- argutite (GeO2), nitrogen–hydrogen complex (N_O–H_i), charge +1, spin 1/2, about Cs symmetry, nucleus: O with 3 Ge at 1.89 to 1.92 Å and 1 H at 2.14 Å, 2.67 Å from the atom with the most spin, mean of 2 alike: HSE06 hybrid DFT ¹⁷O A-tensor eigenvalue of smallest magnitude -3.64 MHz, ¹⁷O HFC principal value Aii (second largest in magnitude) -3.95 MHz, ¹⁷O principal hyperfine coupling constant (largest in magnitude) -15.1 MHz, core-polarization contribution to the ¹⁷O isotropic hyperfine coupling constant 2.63 MHz
- single Ru adatom on Mo-substituted Ta(110) (Mo in 1/4 of the top layer): transition-state theory on PBEsol with r2SCAN+rVV10's prefactor (remark: not checked against measurements; the added element's arrangement is assumed) adatom hop rate per path along the easy diffusion direction at 25 °C 0.0064 s⁻¹, adatom hop rate per path along the easy diffusion direction at 100 °C 5.1 s⁻¹, adatom hop rate per path along the easy diffusion direction at 250 °C 10000 s⁻¹, adatom hop rate per path along the easy diffusion direction at 400 °C 700000 s⁻¹
- SiH3F adsorbed on Ru/Si-terminated CsCl-type RuSi(110): RPBE//rev-vdW-DF2 (remark: the same calculation in rev-vdW-DF2 missed its lab check on binding energies; some starts fell apart, so it may be short-lived) G_ads (harmonic), 10 Pa, 200 °C 0.18 eV, G_ads (harmonic), 10 Pa, 300 °C 0.42 eV, G_ads (harmonic), 10 Pa, 400 °C 0.67 eV
- asymmetrical 70° grain boundary (10 -6 -4 1)/(8 -6 -2 -9) of hcp Ru: DFT (PBEsol) (remark: not checked against measurements) grain-boundary energy γGB 2.35 J m-2